Computed values

formula & space group & theory & result \\
\hline
Cs3OsH7 & Fmm2 & r²SCAN & formation energy -0.33 eV/atom \\
NbNi4Al5 & P4/mmm & r²SCAN & ħω_p (intraband, unscreened) 4.88 eV; minimum unscreened plasma energy over polarizations 4.07 eV; lowest plasmon energy ħω_pl 18.36 eV; plasmonic FOM (−Re ε/Im ε) at 633 nm 0.22; solar absorptance αs (opaque) 40 %; daylight transmittance of a 10 nm film 31 % \\
C6H6N4O3Pb & P21/c & r2SCAN+rVV10 & formation energy -0.32 eV/atom \\
SrIrCuAl5 & Imm2 & r²SCAN & ε″ (interband, 3 eV) 12; ε″ (interband, 5 eV) 6.5 \\
BaSr6Mg6 & Immm & r²SCAN & 450 nm reflectance 59 %; 550 nm reflectance 63 %; 633 nm reflectance 70 %; 650 nm reflectance 70 % \\
NiCr(PO4)2 & P1 & r2SCAN+U & electron density-of-states effective mass 7.9 mₑ; conduction band effective density of states Nc at 300 K 5.6e+20 cm⁻³; separation between the lowest conduction band and the next one of the same spin 0.12 eV; spin splitting between the conduction band edges 2.64 eV; effective mass of a hole (m*h) 8.7 mₑ; hole DOS mass mdh 5.5 mₑ \\
V4MoAl & P4/mmm & r²SCAN & reflection dip wavelength λ_dip 480 nm; dip reflectance 52 % \\
YPt8Ag3 & R3m & r²SCAN & occupation n_4d per Y atom 2.0; barycentre of the filled part of the Y 4d band referenced to the Fermi energy -3.39 eV; occupation n_5d per Pt atom 9.0; barycentre of the filled part of the Pt 5d band referenced to the Fermi energy -3.31 eV; occupation n_4d per Ag atom 9.9; barycentre of the filled part of the Ag 4d band referenced to the Fermi energy -4.15 eV \\